Formula & Space group & Case & Functional & Result & observed \\
\hline
RhCo2 & #12 & -2% uniaxial strain along [010] & PBEsol & lattice constant a 13.16 Å; cell length b 2.516 Å; c-axis lattice parameter 4.399 Å; density ρ 10.64 g/cm³; average nearest-neighbor distance 2.471 Å; minimum first-shell distance around Rh 2.513 Å & - \\
Ta2O5 & #59 & +2.25% biaxial strain in the (001) plane & PBEsol & lattice constant a 3.925 Å; cell length b 13.29 Å; c-axis lattice parameter 3.851 Å; density ρ 7.309 g/cm³; longest center-to-vertex distance in the Ta coordination polyhedron 2.244 Å & unstrained Ta2O5 (rhombic): density = 8.2 g/cm³ \\